tantalum (Ta) [Im-3m, no. 229], one bromine atom captured by a single vacancy, vacancies in thermal equilibrium, Br2 partial pressure of 1 bar, neglecting compound formation / RPBE on rescaled r2SCAN geometries (remark: not checked against measurements) / common logarithm of the equilibrium Br-to-host atom ratio in solid solution at 100 °C: -35.6 / common logarithm of the equilibrium Br-to-host atom ratio in solid solution at 400 °C: -21.0 / common logarithm of the equilibrium Br-to-host atom ratio in solid solution at 800 °C: -14.2
reaction 2 Ru(Me-amd)2(CO)2(g) + 6 SiH3Cl(g) → Ru2Si3(s) + 4 CH3NCCH2(g) + 3 SiCl2(g) + 4 HCN(g) + 4 CO(g) + 15 H2(g), Me-amd: N,N'-dimethylacetamidinate / ωB97M(2) with measured sublimation enthalpies and rev-vdW-DF2's formation energy of the solid (remark: the same calculation in ωB97M-V missed its lab check) / ΔH_rxn(298 K): 15.87 eV
β-gallium oxide [C2/m, no. 12], pair made of a sulfur dopant on an oxygen site and a lithium dopant on a gallium site, charge state +1, S = 1/2, at the Ga site coordinated by 4 O (mean bond length 1.84 Å) and the O site coordinated by 3 Ga (mean bond length 1.91 Å), approximately C1 symmetry / r2SCAN on HSE06 geometries (remark: this charge is never the stable one) / integrated spin density summed over all Ga sites: 0.02 electrons / integrated spin density summed over all Li sites: 0.00 electrons / integrated spin density summed over all O sites: 0.36 electrons / integrated spin density summed over all S sites: 0.63 electrons
cubic Sc2O3 [Ia-3], Zr on Sc's site next to Zr on Sc's site, charge -2, on the Sc site with 6 O at 2.08 to 2.16 Å, atom: Zr with 6 O at 2.04 to 2.46 Å, part of the defect / r2SCAN ΔSCF (remark: such values missed their lab check, which had only other elements) / initial-state term of ΔEB(Zr 3d) (reference: Zr on the Sc site, defect charge +1): -1.78 eV
amorphous Si3N4 with 4.3 NH2 and 4.3 NH per nm², C atom (bonded to 3 H and N; one of 6 alike) of intact adsorbed ZrCp(NMe2)3, coverage 0.86 per nm² / PBEsol ΔSCF on r2SCAN+rVV10 geometries (remark: not checked against measurements; one small patch, and a learned potential made the glass; the surface is metastable, as it has a lower form; partly dissociated, with a bond stretched by over 18%; a bond of the surface opens) / C 1s core-level shift (CLS) referenced to C with 3 H and one N as bonded neighbors in an isolated ZrCp(NMe2)3 molecule: -0.60 eV
amorphous In-Zn-O with In:Zn = 5:1, O atom (bonded to 4 In; to 3 In without the defect; 3.73 Å from the defect) at an O vacancy (charge +2; the missing O was bonded to 3 In; nearest metals In at 2.1 Å, In at 2.1 Å, In at 2.7 Å, Zn at 3.0 Å and In at 3.8 Å) / LAK on r2SCAN geometries (remark: such values missed their lab check; a learned potential made the glass) / ¹⁷O QCC (C_Q): -1.73 MHz
reaction Si2Cl6* → SiCl2SiCl3* + Cl* on Ni-terminated δ-Ni2Si(100) (axes b < a < c) precovered with 3.8 Cl per nm², simulation cell of 1.05 nm² in the surface plane / rev-vdW-DF2 (remark: the layer rearranges into a higher form than its reference, and a lower one may exist; DFT didn't follow the whole path) / Cl-Si bond length in the transition state (breaking bond): 2.17 Å / magnitude of the TS imaginary frequency with the slab atoms held fixed: 89 cm-1 / q_Bader(ads) at the TS: -0.15 e / ZPE correction to Ea,fwd: -0.01 eV
unsupported 6-cation-layer Hf0.5Zr0.5O2 (111) slab cleaved from the monoclinic P21/c phase, Hf and Zr on alternating cation planes, unpassivated surfaces, 2 La_Hf and 1 V_O per 49 Å² supercell, dopants in the next-to-outermost cation layer / LDA on r2SCAN+rVV10 geometries (remark: the same calculation in r2SCAN+rVV10 missed its lab check) / E_seg vs. slab center (negative favors segregation): -0.750 eV per La
amorphous Ta2O5 bearing 4.7 OH groups per square nanometer, surface O atom (bonded to 2 Ta, and to Ti of the adsorbate; 2.6 Å below the adsorbate-free surface's top heavy atom) beside the adsorbed product of the step O-H* + Ti(OiPr)4 → O-Ti(OiPr)3* + iPrOH, coverage 0.79 × 10¹⁴ cm⁻² / r2SCAN ΔSCF on r2SCAN+rVV10 geometries (remark: its lab check passed, but had no case like this; one small patch, and a learned potential made the glass; the surface is metastable, as it has a lower form; the product may have lower forms) / O 1s core ionization energy (relative to the vacuum level of the surface with no adsorbate, calibrated using one experimental peak): 535.55 eV / O 1s binding energy shift relative to the substrate peak: 0.32 eV / ΔBE_initial(O 1s) vs. substrate peak: 0.31 eV / core-hole screening contribution to the O 1s BE shift relative to the substrate signal: 0.01 eV
clean Si0.5Ge0.5(100)-p(2×2) with buckled dimers, Ru atom (bonded to 8 C, and to Si and Ge of the surface) of intact adsorbed RuCp2, coverage 0.82 × 10¹⁴ cm⁻² / r2SCAN on r2SCAN+rVV10 geometries (remark: one random arrangement of the alloy; partly dissociated, with a bond stretched by over 18%) / ground-state q_Bader(Ru): 0.28 e / final-state Bader charge of Ru, including the core-hole charge: -0.03 e / Bader electron gain ΔN of the adsorbate in response to core ionization (overestimates the transferred charge): 0.65
alpha-alumina [R-3c, no. 167], pair made of an oxygen monovacancy and a germanium dopant on an aluminum site, spin state with total moment 0 μB for defect charge +3 and 1 μB for defect charge +2, metastable form of the defect at charge +3 / HISS (remark: one charge is never the lowest (negative U); the pair isn't bound at some charges; such values missed their lab check) / luminescence band width at 0 K for capture of an electron by the defect with charge +3: 0.73 eV / emission FWHM at 0 K for hole capture in charge state +2: 0.72 eV
single B atom adsorbed on Ru(10-10) / GGA-PBEsol / nearest-neighbour distance to Ru at the saddle point for the most facile hop: 1.95 Å / transition-state height above the clean surface's topmost atom, for the lowest-barrier hop: 0.98 Å / Bader charge at the saddle point of the lowest-barrier hop: 0.06 e / abs(μ_spin) on the adatom (Hirshfeld, easiest-hop saddle): 0.00 μ_B
4H-silicon carbide [P63mc, no. 186], pair made of a carbon self-interstitial and a vanadium dopant on a silicon site, 4H polytype, charge +1, spin 1, on the quasi-cubic site of Si, about C3v symmetry, nucleus: C with 1 C at 1.32 Å and 3 Si at 1.92 Å, 3.07 Å from the atom with the most spin / PBEsol on HSE06 geometries (remark: the ground state is unsure) / isotropic ¹³C hyperfine coupling constant: -3.79 MHz / anisotropic ¹³C HFC A_aniso (A∥ = A_iso + 2A_aniso): -1.93 MHz / site spin magnetisation (Voronoi-cell integration): 0.102 electrons
loss of one H atom from adsorbed CH3N to the Co/Si-terminated CoSi2(110) surface, leaving CH2N* and H* / rev-vdW-DF2 (remark: this method missed its lab check) / forward barrier Ea,fwd, referenced to the adsorbed reactant: 1.23 eV
ZnSe (F-43m) with Na on 3.12% of the Zn sites (6.9×10²⁰ cm⁻³), periodic array of neutral dopants, at the undoped r2SCAN lattice, no spin-orbit coupling / HSE06 on r2SCAN geometries (remark: not checked against measurements) / distance of EF below the VB edge: 0.131 eV / energy difference between the conduction band edge and the Fermi level (Ec − EF): 2.522 eV
GaN(10-10), with one NH2 on each top Ga and one H on each top N, band of the wag of NH2 bonded to Ga (4 modes per cell) at the reacting site before the step N-H* + HfCl4 → N-HfCl3* + HCl, 1.0 nm² cell / rev-vdW-DF2 / intensity-weighted harmonic frequency ΣI_iω_i/ΣI_i: 704 cm-1
reaction Sc(MeCp)3* → Sc(cyclo[C(CH2)CHCHCHCH])(MeCp)2* + H* on Al/Sc-terminated Al3Sc(111) precovered with 6.9 H per nm², simulation cell of 2.03 nm² in the surface plane / harmonic transition-state theory on r2SCAN+rVV10//rev-vdW-DF2 (remark: the same calculation in rev-vdW-DF2 missed its lab check on clean surfaces' barriers; the surface itself rearranges; the barrier may be too high, as the path starts above the reactants' lowest state; the search may have missed a lower arrangement of the layer; may be too fast, as any rise to the separated fragments isn't counted) / log10(kf/s⁻¹) at 200 °C: -0.1 / log10(kf/s⁻¹) at 300 °C: 2.2 / log10(kf/s⁻¹) at 400 °C: 3.8
solid Mn(C14H23)2 (C14H23 has SMILES CC(C)c1cc(C(C)C)c(C(C)C)[cH-]1), molecular crystal, space group P-1, 1 formula unit per primitive cell / rev-vdW-DF2 (remark: this method missed its lab check on differences between like compounds; melting and decomposition are ignored; this method overstates metal-organics' vapor pressures, on average over tenfold; this functional's sublimation energies depend on the pseudopotentials) / log10 vapour pressure (Pa) at 25 °C: -7.7 / log10 vapour pressure (Pa) at 150 °C: -0.1 / log10 vapour pressure (Pa) at 200 °C: 1.8 / log10 vapour pressure (Pa) at 250 °C: 3.3 / sublimation temperature at 1 Torr vapor pressure: 483 K
zirconium silicate (ZrSiO4) [I41/amd, no. 141], copper dopant on a silicon site, growth conditions chosen to minimise the dopant's formation energy, chemical potentials of -0.47 eV (Cu) and -7.11 eV (Si) referenced to the elements / r2SCAN with HSE06 band edges (remark: not checked against measurements) / ΔEf(q = +1) with the Fermi energy at the VBM: 2.87 eV / ΔEf(q = 0) with the Fermi energy at the VBM: 3.67 eV / ΔEf(q = -1) with the Fermi energy at the VBM: 5.34 eV / ΔEf(q = -2) with the Fermi energy at the VBM: 8.36 eV / ΔEf(q = -3) with the Fermi energy at the VBM: 13.38 eV / ΔHf (EF = E_VBM + Eg/2): 1.92 eV
amorphous In-Zn-O with In:Zn = 1:3, In atom (bonded to 4 O; to 5 O without the defect; 3.96 Å from the defect) at an O vacancy (charge +2; the missing O was bonded to 1 In and 3 Zn; nearest metals Zn at 2.3 Å, In at 2.3 Å, Zn at 2.6 Å, Zn at 2.7 Å and Zn at 2.7 Å) / LAK on r2SCAN geometries (remark: such values missed their lab check, which had only other elements; a learned potential made the glass) / ¹¹⁵In quadrupolar coupling constant C_Q: -268 MHz
amorphous In-Ga-O with In:Ga = 1:5, In atom (neighbours O at 2.13, 2.13, 2.13, 2.14, 2.25 and 2.35 Å; nearest metal Ga at 3.15 Å; 4.86 Å from the defect) at an O vacancy holding one H (charge 0; as H on metal; the missing O was bonded to 1 In and 2 Ga; nearest metals Ga at 1.7 Å, In at 1.9 Å, Ga at 2.3 Å, Ga at 3.3 Å and In at 3.4 Å) / r²SCAN (remark: a learned potential made the glass; this form is never the stable one in HSE06) / integrated s spin density within the atom's PAW sphere: 0.004 electrons / p component of the local spin magnetization in the PAW sphere: 0.002 electrons / d component of the site-projected spin magnetisation (PAW sphere): 0.001 electrons
clean adatom-bearing Si(111)-2×2, band of the symmetric Si-H stretch of SiH3 bonded to Si (one mode per cell) at the reacting site after the step SiH4(g) → SiH3* + H* (at an adatom and the nearest rest atom (bare Si and bare Si)), lateral cell size 1.5 nm² / r2SCAN+rVV10 (remark: not checked against measurements; the product may have lower forms) / absolute IR intensity A per cell (E-field perpendicular to the surface): 19 km/mol
glassy CaMgSi2O6, reaction Si-O + NH3 → Si-NH2 + H-O of one molecule with one Si-O bond, reaction at Si in 4-fold O coordination, cleaving a representative 1.68 Å bond to O that is linked to 2 Si and 1 Mg at 96° and 126° to the cleaved bond / r2SCAN+rVV10 (remark: not checked against measurements; a learned potential made the glass; other bonds change too; the search is unsure in glasses with a metal; includes a lasting rearrangement of the glass) / E(pre-reaction complex) − E(empty glass) − E(free molecule): 1.02 eV
a layer of atomic H on the ferromagnetic Ni(111) surface, 14.7 H atoms/nm² / r2SCAN+rVV10 on rescaled rev-vdW-DF2 geometries (remark: the same calculation in rev-vdW-DF2 missed its lab check on pure metals) / mean adsorption energy per adsorbed H atom w.r.t. ½ H2 in the gas phase, negative if exothermic: -0.61 eV
monoclinic zirconia, strontium dopant on a zirconium site, spin state with total moment 2 μB for defect charge +2 and 1 μB for defect charge +1, metastable form of the defect at charge +1 / HSE06 (remark: the same atoms are lower as another defect; such energies were too low in their lab check) / vertical emission energy for radiative electron capture at charge state +2: 3.49 eV
elementary step CH3OH* → CH3O* + H* on CH2CHCH2-covered Mo(321) with 2.7 preadsorbed CH2CHCH2 per nm², simulation cell of 1.11 nm² in the surface plane / harmonic transition-state theory on r2SCAN+rVV10//rev-vdW-DF2 (remark: the same calculation in rev-vdW-DF2 missed its lab check on clean surfaces' barriers; the layer rearranges into a higher form than its reference, and a lower one may exist) / log10 of the reverse rate coefficient in s⁻¹ per surface site at 300 °C, for unit coverages of the reacting species: -4.7
α-cristobalite SiO2(101) with a surface NH2 density of 4.9 nm⁻², Cl atom (bonded to Hf; one of 4 alike) of intact adsorbed HfCl4, coverage 0.61 × 10¹⁴ cm⁻² / HSE06 ΔSCF on r2SCAN+rVV10 geometries (remark: its lab check passed, but had no case like this; one of several forms of this termination; the surface is metastable, as it has a lower form) / Cl 2p3/2 core ionization energy (relative to the vacuum level of the surface with no adsorbate, calibrated using one experimental peak): 203.05 eV
amorphous oxide with a metal composition of In:Ga:Zn = 1:3:2, O atom (bonded to 1 In, 1 Ga and 2 Zn; 2.83 Å from the defect) at an O vacancy (charge 0; the missing O was bonded to 2 Ga and 1 Zn; nearest metals Ga at 1.5 Å, Ga at 1.5 Å, Zn at 2.0 Å, Ga at 2.9 Å and Zn at 3.5 Å) / LAK on r2SCAN geometries (remark: such values missed their lab check; a learned potential made the glass) / ¹⁷O QCC (C_Q): 3.84 MHz
Si-O cleavage by aqueous acetic acid in a SiF3-OSi(OH)3 cluster representing SiO2, 3 extra explicit H2O, [etchant] = 1 M, associative pathway / ωB97M-V/SMD//B3LYP-D4 (remark: this method missed its lab check; the change with temperature is unreliable) / Gibbs energy of activation at 80 °C taken as the largest increase from the reactants or any preceding minimum: 60.8 kJ mol⁻¹ / log10 of the per-bond transition state theory rate in s⁻¹ at 80 °C in 1 M etchant: 3.9
amorphous In-Ga-Zn oxide (In:Ga:Zn = 3:1:2), O atom (bonded to 2 In, 1 Ga and 1 Zn; 3.43 Å from the defect) at an O vacancy holding two H (charge +2; as one H on metal and a hydroxyl; the missing O was bonded to 4 In; nearest metals In at 2.1 Å, In at 2.3 Å, In at 2.3 Å, In at 2.6 Å and Ga at 3.5 Å) / r²SCAN (remark: not checked against measurements; a learned potential made the glass; without the cell's charged background, about 0.2 eV higher per unit of positive charge; with the core hole its sign may differ) / initial-state O 1s binding energy relative to the average for oxygen in the defect-free film: 0.68 eV / initial-state O 1s core-level binding energy shift relative to the same atom in the defect-free structure: 0.01 eV
water-only wet etch step on an oxidized Ta nitride surface (cluster TaO(OH)2-NHTaO(OH)2, Ta-N bond hydrolyzed), hydrolysis in pure water, 3 additional explicit water molecules / ωB97M-V/SMD//B3LYP-D4 (remark: this method missed its lab check; includes the metal's uptake of water; the metal may hold too few waters; forms with a further bridge, which can be much lower, were left out) / electronic energy of the post-reactive complex measured from the reactants at infinite separation: -224.5 kJ mol⁻¹
amorphous oxide with a metal composition of In:Ga:Zn = 3:2:1, O atom (bonded to 3 In and 1 Ga; to 3 In without the defect; 2.24 Å from the defect) at an O vacancy holding two H (charge +2; as one H on metal and a hydroxyl; the missing O was bonded to 1 In, 1 Ga and 1 Zn; nearest metals Zn at 1.9 Å, Ga at 1.9 Å, In at 2.3 Å, Ga at 3.3 Å and In at 3.7 Å) / LAK on r2SCAN geometries (remark: such values missed their lab check; a learned potential made the glass) / ¹⁷O QCC (C_Q): -1.68 MHz